Computed values

- Ga2Al2SiO8 (space group C2/m), +1.6% biaxial strain in the (001) plane, other dimensions held: GGA-PBE mean distance to the nearest neighbour 1.845 Å, shortest distance from Al to its first shell of neighbours 1.888 Å, longest distance from Al to its first shell of neighbours 2.043 Å
- MgZrO3 (magnesium zirconium oxide) (space group P4mm): GGA-PBEsol formation energy -2.83 eV per atom
- Ru (space group Im-3m): GGA-PBEsol density 12.22 g/cm³, mean distance to the nearest neighbour 2.613 Å, lattice constant a 3.018 Å, mean distance from the Ru site to its 8 nearest neighbours 2.613 Å; vs experiment: Ru (hcp, P63/mmc): density = 12.2 g/cm³ (293 K)
- GaAl6N7 (space group R3m), +1% biaxial strain in the (0001) plane, other dimensions held: GGA-PBEsol mean distance to the nearest neighbour 1.905 Å, shortest distance from N to its first shell of neighbours 1.893 Å, longest distance from N to its first shell of neighbours 1.962 Å
- YScInN3 (yttrium scandium indium nitride) (space group Imm2): MS2 hole mass (harmonic mean over directions) 0.595 m_e
- CdCo6Ge6 (cadmium cobalt germanide) (space group P6/mmm): GGA-PBEsol volume 12.9 Å³ per atom
- NiCu (space group P-6m2), -2% biaxial strain in the (0001) plane: GGA-PBEsol (remark: doubtful) strain normal to the (0001) plane 1.325 %
- ordered Ga0.5Al0.5P (space group R3m): PBE+D3(BJ) (remark: without LO-TO splitting) highest zone-center phonon 447 cm⁻¹
- FeNbS2Se2 (space group P-6m2): rVV10 density 5.197 g/cm³, mean distance to the nearest neighbour 2.472 Å, lattice constant a 3.364 Å, lattice constant c 12.09 Å, mean distance from the Nb site to its 6 nearest neighbours 2.501 Å
- Br2Cl3F3 (space group Cm), -2.4% uniaxial strain along [010]: PBE+D3(BJ) volume 21.5 Å³ per atom
- InGaSSe (space group R3m), +1.5% strain applied along the [11-20] axis: r2SCAN+D3(BJ) calculated smallest direct gap 1.170 eV
- CrMnTe2 (chromium manganese telluride) (space group Pnnm), +0.75% biaxial strain parallel to (001): LDA magnetic moment 0.00 μB per atom